Calculated properties

monoclinic AlSc4N5 (space group C2/m, no. 12) by PBEsol => Al-site bond length averaged over the 6 nearest neighbours 2.141 angstrom
monoclinic ReMo3S4Te4 (space group Pm, no. 6), (001)-plane biaxial strain: +1.6% by r²SCAN+D3(BJ) => near-Fermi-level density of states (DOS, window half-width ≈ 0.4 eV) 0.333 states/eV per atom, E_strain 6.766 meV atom⁻¹, direction-averaged in-plane stress σ_ip (positive for tension) 3.111 GPa
tetragonal Ge3C (space group P-4m2, no. 115) by PBEsol (remark: without LO-TO splitting) => maximum zone-center phonon frequency (no LO-TO splitting) 548 cm^-1
orthorhombic PtCo3Fe4 (space group Cmmm, no. 65), uniaxial [010] strain of +2%, laterally clamped by PBEsol => near-Fermi-level density of states (DOS, window half-width ≈ 0.2 eV) 0.884 states/eV per atom, electron spin polarization in an energy window around E_F -60.02 %, max. atomic spin moment m_s 2.747 μ_B, E_strain 4.569 meV atom⁻¹, σ (uniaxial, tension positive) 6.062 GPa
rhombohedral Mg2SSe (space group R-3m, no. 166), (11-20)-plane biaxial strain: -1.2% by PBEsol+D3(BJ) => lowest zone-centre optic mode frequency (negative when imaginary) 151.8 cm^-1
cubic sodium bromide (space group Pm-3m, no. 221) by LDA => electron band mass 0.27 m_0
Ti3NbSi2Ge2 (space group Pmmm) by PBEsol => mean atomic volume 15.2 Å³/atom
Ba2Mn2Sb2O (space group P63/mmc), -0.5% uniaxial strain along [0001] by PBE => near-Fermi-level density of states (DOS, window half-width ≈ 0.4 eV) 0.345 states/eV per atom, electron spin polarization in an energy window around E_F -22.55 %, max. atomic spin moment m_s 4.140 μ_B, E_strain 0.154 meV atom⁻¹, σ (uniaxial, tension positive) -0.281 GPa